We ran r²SCAN on BiPdO<sub>3</sub> (No. 11) and found that its number of electrons in occupied 6s states per Bi atom is 1.8, its bismuth 6s band centre (filled states only, valence band top at zero) is -8.90 eV, its number of electrons in occupied 6p states per Bi atom is 1.3, its bismuth 6p band centre (filled states only, valence band top at zero) is -4.28 eV, its number of electrons in occupied 4d states per Pd atom is 8.2 and its palladium 4d band centre (filled states only, valence band top at zero) is -3.22 eV.
When YbMnGe (Pnma) is calculated with r²SCAN, the number of electrons in occupied 4s states per Ge atom is 1.3, the centroid of the occupied Ge 4s PDOS (E<sub>F</sub> = 0) is -8.95 eV, the number of electrons in occupied 4p states per Ge atom is 3.4 and the centroid of the occupied Ge 4p PDOS (E<sub>F</sub> = 0) is -2.65 eV.
When CsTl<sub>2</sub>PuCl<sub>6</sub> (No. 14) is calculated with r2SCAN+U, the number of electrons in occupied 5f states per Pu atom is 5.2, the plutonium 5f band centre (filled states only, valence band top at zero) is -0.58 eV, the number of electrons in occupied 3p states per Cl atom is 5.5 and the chlorine 3p band centre (filled states only, valence band top at zero) is -2.69 eV.
When GaAlCl4 (Pnna) is calculated with r2SCAN+rVV10, the number of electrons in occupied 4s states per Ga atom is 2.0, the gallium 4s band centre (filled states only, valence band top at zero) is -2.05 eV, the number of electrons in occupied 4p states per Ga atom is 0.7, the number of electrons in occupied 3p states per Al atom is 1.5, the number of electrons in occupied 3p states per Cl atom is 5.4 and the chlorine 3p band centre (filled states only, valence band top at zero) is -2.24 eV.